First-principles data

1. 6H-perovskite Ba3Ir2NiO9: r2SCAN+U phonon band centre 283 cm-1, ΘD from the first moment of the phonon DOS 542 K, largest gap in the phonon spectrum 82 cm-1, ZPVE 52.6 meV/atom, constant-volume specific heat (Cv, 298 K) 0.311 J g⁻¹ K⁻¹
2. Cu2F6La (space group C2/m): r²SCAN average phonon frequency of the La atoms 131 cm-1, average phonon frequency of the Cu atoms 154 cm-1, average phonon frequency of the F atoms 238 cm-1